Simulation summary

According to HSE06, interstitial W in 4H-SiC (space group P63mc) (net spin 0 μB at charge +4 and 1 μB at charge +3) (remark: an unsure charge correction; such values missed their lab check) has an emission bandwidth at 0 K for electron capture by a center of charge +4 of 0.37 eV. At the HISS level, a substitutional vanadium impurity at the gallium site in indium gallium zinc oxide (InGaZnO4) (space group P2/m, No. 10) (no cation disorder, net spin moment per supercell 0 μB in charge state +2 and 1 μB in charge state +1) (remark: such values missed their lab check) shows an emission bandwidth at 0 K for electron capture by a center of charge +2 of 0.59 eV.